DFT results

We ran DFT-r2SCAN on Bi at the Σ11 (113)[1-10] symmetric tilt grain boundary of fcc Cu (substituting on the most open Cu site, one solute atom per 0.85 nm²) (remark: this method missed its lab check) and found that its segregation energy relative to a substitutional site in bulk Cu (negative = favorable segregation) is -0.59 eV.